Calculated properties

According to LAK, Al2 Ni1 Pt1 Ti2 (No. 187) has a DOS within ~0.2 eV of EF of 0.721 states/eV per atom.

At the DFT-LDA level, Lu1 Sc1 Te1 (No. 129) shows a DOS within ~0.2 eV of EF of 0.830 states/eV per atom.

According to LAK, Co2HfSi2 (I4/mmm) (-1% biaxial strain in the (110) plane) has a DOS within ~0.2 eV of EF of 0.387 states/eV per atom.

At the DFT (PBEsol) level, ordered MgGe₀.₅Sn₀.₅ (No. 139) shows a DOS within ~0.2 eV of EF of 0.400 states/eV per atom, an average electron speed at the Fermi level of 11.47 10⁵ m/s, a polycrystalline shear modulus in the Voigt-Reuss-Hill approximation of 11.84 GPa, a Hill Young's modulus EH of 33.13 GPa, an elastic modulus C11 of 64.35 GPa and an elastic modulus C12 of 57.29 GPa.

At the r2SCAN meta-GGA level, As1 B1 In3 Sb3 (No. 160) shows a DOS within ~0.2 eV of EF of 0.069 states/eV per atom.

According to optB88-vdW, Mg2CuZnO4 (Pmm2) has a DOS within ~0.2 eV of EF of 0.102 states/eV per atom.

According to HSE06 hybrid DFT, Pd1 Y3 Zn2 (No. 164) has a DOS within ~0.2 eV of EF of 0.466 states/eV per atom.

According to HSE12s, InRhTe2 (R-3m) (on the lattice of AuRhTe2) has a DOS within ~0.2 eV of EF of 0.351 states/eV per atom and an average electron speed at the Fermi level of 6.621 10⁵ m/s.

According to TPSS, Sr1 Y1 Zn2 (No. 225) has a DOS within ~0.2 eV of EF of 0.721 states/eV per atom and an average electron speed at the Fermi level of 4.302 10⁵ m/s.

According to sX-LDA, As1 La2 Se1 (No. 123) has a DOS within ~0.2 eV of EF of 0.312 states/eV per atom and an average electron speed at the Fermi level of 8.160 10⁵ m/s.

According to TPSS, PtB (I4/mmm) has a DOS within ~0.2 eV of EF of 0.098 states/eV per atom.

According to DFT (PBEsol), Al4 B1 N1 Sb4 (No. 160) has a DOS within ~0.2 eV of EF of 0.194 states/eV per atom.

At the rev-vdW-DF2 level, N1 Ti3 (No. 182) shows a DOS within ~0.2 eV of EF of 0.624 states/eV per atom.

According to HISS, Ge1 S1 Sc1 (No. 129) has a DOS within ~0.2 eV of EF of 0.233 states/eV per atom.

At the r2SCAN meta-GGA level, B1 Cr2 In1 (No. 194) (at the lattice parameters of Cr₂AlB) shows a DOS within ~0.2 eV of EF of 0.485 states/eV per atom, a spin polarization ratio near the Fermi energy of 1.56 % and a highest spin magnetic moment among all atomic sites of 0.602 μB.

According to HSE06 hybrid DFT, ordered Ba₀.₅Sr₀.₅F (No. 166) (biaxial ε∥ = -1.5%, (0001) plane) has a DOS within ~0.2 eV of EF of 0.189 states/eV per atom, an average electron speed at the Fermi level of 2.873 10⁵ m/s, an E_strained − E_unstrained of 2.858 meV atom⁻¹ and an avg. in-plane stress (+ = tension) of -1.076 GPa.

At the rMS-RPBEl level, Y3Au2Ga (P4/mmm) (+1.5% uniaxial strain along [100]) shows a DOS within ~0.2 eV of EF of 0.548 states/eV per atom, an E_strained − E_unstrained of 1.167 meV atom⁻¹ and a σ (uniaxial, tension positive) of 1.035 GPa.

At the DFT (PBEsol) level, C2 Ge2 Si3 Sn1 (No. 25) shows a DOS within ~0.2 eV of EF of 0.299 states/eV per atom.

At the DFT-LDA level, MoAl2 (P2/m) shows a DOS within ~0.2 eV of EF of 0.693 states/eV per atom.

At the TASK level, Cu1 Ge3 La3 (No. 44) shows a DOS within ~0.2 eV of EF of 0.697 states/eV per atom.

According to HSEsol, SrAuSi (P-6m2) has a DOS within ~0.2 eV of EF of 0.443 states/eV per atom, an average electron speed at the Fermi level of 6.643 10⁵ m/s, a polycrystalline shear modulus in the Voigt-Reuss-Hill approximation of 32.02 GPa, a Hill Young's modulus EH of 83.25 GPa, an elastic modulus C11 of 138.1 GPa and an elastic modulus C12 of 65.42 GPa.

At the HSE06 hybrid DFT level, In1 Sn2 Zr1 (No. 123) shows a DOS within ~0.2 eV of EF of 0.607 states/eV per atom and an average electron speed at the Fermi level of 5.805 10⁵ m/s.

At the BEEF-vdW level, Co1 La1 P1 (No. 109) (biaxial ε∥ = -0.8%, (001) plane) shows a DOS within ~0.2 eV of EF of 0.977 states/eV per atom, an E_strained − E_unstrained of 1.321 meV atom⁻¹ and an avg. in-plane stress (+ = tension) of -1.436 GPa.

At the LAK level, Au2Ag2SnSb (I4mm) (on the lattice of Au2Cu2SnSb) shows a DOS within ~0.2 eV of EF of 0.268 states/eV per atom.

According to r²SCAN+rVV10, TiS2 (P42/mnm) has a DOS within ~0.2 eV of EF of 0.081 states/eV per atom.

At the OFR2 level, Mo4 Ta1 W3 (No. 47) (biaxial ε∥ = +0.75%, (100) plane) shows a DOS within ~0.2 eV of EF of 0.530 states/eV per atom.

According to mBEEF, Ga3 N1 P1 Sb1 (No. 156) (at a pressure of 4 GPa) has a DOS within ~0.2 eV of EF of 0.152 states/eV per atom.

At the HSE06 hybrid DFT level, N2 Te1 Zr2 (No. 194) (biaxial ε∥ = +1%, (0001) plane) shows a DOS within ~0.2 eV of EF of 0.040 states/eV per atom, an E_strained − E_unstrained of 2.954 meV atom⁻¹ and an avg. in-plane stress (+ = tension) of 2.854 GPa.

At the HSE06+D3(BJ) level, TaWSe3S (Pm) (-0.75% biaxial strain in the (001) plane) (remark: doubtful: the cells may differ in a second way, such as a distortion that only some of them made, so their differences needn't come from the stated change) shows a DOS within ~0.2 eV of EF of 0.374 states/eV per atom and an E_strained − E_unstrained of 2.379 meV atom⁻¹.

At the r2SCAN meta-GGA level, Ag3 Pt4 Zn1 (No. 139) shows a DOS within ~0.2 eV of EF of 0.417 states/eV per atom.

At the DFT (PBEsol) level, Al1 Ba2 O6 Ru1 (No. 225) (+1.5% [110]/[001] shear strain) (remark: not the ground state) shows a DOS within ~0.2 eV of EF of 0.249 states/eV per atom, a spin polarization ratio near the Fermi energy of 41.63 %, a highest spin magnetic moment among all atomic sites of 1.460 μB, an E_strained − E_unstrained of 1.053 meV atom⁻¹ and a shear stress of 1.859 GPa.

According to TASK, Au1 In1 Sc2 (No. 123) (at a pressure of 2 GPa) has a DOS within ~0.2 eV of EF of 0.559 states/eV per atom.